First-principles data

Task: estimate the B3LYP-D4/C-PCM with 12 explicit outer waters result for [Nb(C4H4O6)(OH)3(H2O)](aq) (octahedral, singlet, ligand bound by 1 alcohol O and 1 carboxyl O, protonated at alcohol O and carboxyl O; ligand, in any protonation state: L-tartrate).
Answer: mean bond length from Nb to the ligand's alcohol O 1.964 Å, avg. d(Nb–O_carboxyl) 2.140 Å, ⟨r(Nb–OOH)⟩ 1.896 Å, ⟨r(Nb–OH2)⟩ 2.328 Å, number of H-bonds donated by the solute to the outer waters 5 and number of solute–outer water hydrogen bonds with the solute as acceptor 3